First-principles data

| Formula | Symmetry | Functional | Result |
|---|---|---|---|
| LiMgPdSb | F-43m | r2SCAN | ε2 at 3 eV excluding the intraband (Drude) term 25; ε2 at 5 eV excluding the intraband (Drude) term 7.8 |
| VRu5Ga4 | P4/mmm | r2SCAN | ε2 at 3 eV excluding the intraband (Drude) term 19; ε2 at 5 eV excluding the intraband (Drude) term 7.8 |
| HfMnB4 | Pbam | r2SCAN | magnitude of the Mn quadrupole coupling constant 24.8 MHz; highest Mn NQR frequency 7.26 MHz |
| C12H12BIN2O3 | P-1 | r2SCAN+rVV10 | electron effective mass at 3° from the a axis 1.9 mₑ; electron m* at 9° relative to the c axis 3.7 mₑ |
| La2Pt4Ga5 | Fmmm | r2SCAN | lanthanum 5d density of states at the Fermi energy per eV per lanthanum atom 0.38; lanthanum 4f density of states at the Fermi energy per eV per lanthanum atom 0.072; platinum 5d density of states at the Fermi energy per eV per platinum atom 0.19; gallium 4s density of states at the Fermi energy per eV per gallium atom 0.033; gallium 4p density of states at the Fermi energy per eV per gallium atom 0.27 |
| K3TcO5 | P3121 | r2SCAN | principal EFG component Vzz at the Tc site -18.7 ×10²¹ V/m²; EFG asymmetry parameter η at the Tc site 0.01; magnitude of the Tc quadrupole coupling constant 58.2 MHz; highest Tc NQR frequency 9.71 MHz |
| MgPd12In3 | P4/mmm | r2SCAN | unscreened Drude plasma frequency ħω_p 4.62 eV; minimum unscreened plasma energy over polarizations 4.10 eV; −Re(ε)/Im(ε) at a wavelength of 633 nm 0.30; percentage of solar radiation absorbed by an opaque slab 35 %; fraction of daylight transmitted by a 10-nm-thick film 20 %; energy width ΔE of the hyperbolic window 0.00 eV |
| Tl2Cu3PdF12 | C2 | r2SCAN shifted to the HSE06 gap | static index of refraction (electronic only) 1.81; ε∞ 3.29; index of refraction n for 589 nm light 1.92; long-wavelength Δn 0.123; 589 nm birefringence 0.206; νd 8.1 |